Computed values

orthorhombic Tc4Rh3B4 [Fmmm, No. 69]; DFT (r2SCAN); volume 11.4 Å³ per atom
monoclinic KScSeS [P2/m, No. 10]; r²SCAN+rVV10; heat of formation -1.96 eV per atom